Calculations on Ni [Fm-3m] with DFT-PBEsol yield a bulk electronic density of states at E_F of 1.67 states/(eV atom).